Simulation summary

Task: estimate the r2SCAN result for the (100) Y$_{2}$AlGe$_{3}$ surface [No. 62].
Answer: surface energy 0.8 J/m2

Task: estimate the PBEsol result for the (11-22) ordered Zr$_{0.25}$Ti$_{0.75}$ surface [No. 194].
Answer: workfunction 3.4 eV

Q: What does HSE06+D3 give for the neutral point defect V$_{\mathrm{S}}$ in β-SnS (S-rich)?
A: The energy of formation is 2.4 eV.

Q: What does r2SCAN give for the (10-13) Y$_{4}$InN$_{3}$ surface [No. 194] (remark: perhaps lowered by a distortion)?
A: The surface energy is 1.5 J/m2.

Task: estimate the r2SCAN result for LaZn$_{2}$Al$_{2}$ [No. 139].
Answer: net magnetization 0.0 μ_B/atom

Task: estimate the r2SCAN+U+rVV10 result for Ca$_{2}$MnF$_{6}$ [No. 136].
Answer: calculated energy band gap 4.1 eV

Task: estimate the r2SCAN result for NeCu64 [Fm-3m] (no spin).
Answer: mean atomic volume 12 Å³/atom

Task: estimate the band alignment in G0W0 (on r2SCAN's bands) result for the (001) surface of Zr3TiO8 [I-42m].
Answer: ionisation potential of the most stable crystal face from one-shot GW 8.94 eV and G0W0 electron affinity of the most stable surface 3.42 eV